Calculated properties

Sc$_2$Pd$_3$Sn$_3$ (P6$_3$/mcm, #193) / DFT (r2SCAN) / volume: 20.5 Å³ per atom